Simulation summary

compound & space group & case & functional & remark & result \\
\hline
Al$_{6}$YEu$_{2}$Ge$_{6}$ & #162 & - & r2SCAN & - & electronic DOS in a window of about ±0.4 eV centered on the Fermi energy 0.709 states/eV per atom; DOS spin polarization near E$_{F}$ 76.75 %; highest spin magnetic moment among all atomic sites 6.476 Bohr magnetons \\
Pt$_{8}$Ir$_{4}$AlTaTi$_{2}$ & #42 & - & mBEEF & - & electronic DOS in a window of about ±0.4 eV centered on the Fermi energy 0.457 states/eV per atom \\
V$_{5}$Ge$_{3}$ & #193 & biaxial ε$_{∥}$ = +3%, (0001) plane & r2SCAN & doubtful & electronic DOS in a window of about ±0.4 eV centered on the Fermi energy 0.717 states/eV per atom; DOS spin polarization near E$_{F}$ 22.49 %; highest spin magnetic moment among all atomic sites 1.348 Bohr magnetons; strain energy E$_{s}$ 28.82 meV atom⁻¹; average in-plane stress (σ$_{xx}$ + σ$_{yy}$)/2 (tensile > 0) 10.47 GPa \\
CuCo$_{4}$Se$_{8}$ & #216 & [001] axis strained uniaxially by +2.4% & HSE06 & - & electronic DOS in a window of about ±0.4 eV centered on the Fermi energy 0.310 states/eV per atom \\
NbCo6Cu5 & Cmmm & on the lattice of NbCo6Al5 & HSE06 & - & electronic DOS in a window of about ±0.4 eV centered on the Fermi energy 0.378 states/eV per atom; DOS spin polarization near E$_{F}$ -6.85 %; highest spin magnetic moment among all atomic sites 2.129 Bohr magnetons \\
Ni5Au3In4 & P3m1 & - & r2SCAN-L & - & electronic DOS in a window of about ±0.4 eV centered on the Fermi energy 0.631 states/eV per atom \\
Pt5SSe8Te & P3m1 & +2.25% biaxial strain in the (0001) plane, other dimensions held & r2SCAN+D3(BJ) & - & electronic DOS in a window of about ±0.4 eV centered on the Fermi energy 0.254 states/eV per atom; strain energy E$_{s}$ 14.91 meV atom⁻¹; average in-plane stress (σ$_{xx}$ + σ$_{yy}$)/2 (tensile > 0) 4.843 GPa \\
Hf$_{6}$NO & #147 & - & mBEEF & - & electronic DOS in a window of about ±0.4 eV centered on the Fermi energy 0.521 states/eV per atom \\
WTaS$_{5}$ & #15 & at p = 1.5 GPa & mBEEF & - & electronic DOS in a window of about ±0.4 eV centered on the Fermi energy 0.490 states/eV per atom \\
Cu$_{6}$Ba$_{3}$SiGe$_{2}$ & #12 & biaxial ε$_{∥}$ = +1.5%, (001) plane & HSE06 & - & electronic DOS in a window of about ±0.4 eV centered on the Fermi energy 0.290 states/eV per atom; average in-plane stress (σ$_{xx}$ + σ$_{yy}$)/2 (tensile > 0) 2.179 GPa \\
Nb$_{2}$La$_{5}$O$_{12}$ & #12 & [100] axis strained uniaxially by +2.25% & optPBE-vdW & - & electronic DOS in a window of about ±0.4 eV centered on the Fermi energy 0.110 states/eV per atom \\
NiCuNaSe$_{2}$ & #8 & - & SOGGA11 & - & electronic DOS in a window of about ±0.4 eV centered on the Fermi energy 0.823 states/eV per atom \\